## CdNiCl4 in C2/m, -2.4% uniaxial strain along [010]
LDA+U results
largest local spin magnetic moment μ_spin: 1.674 μB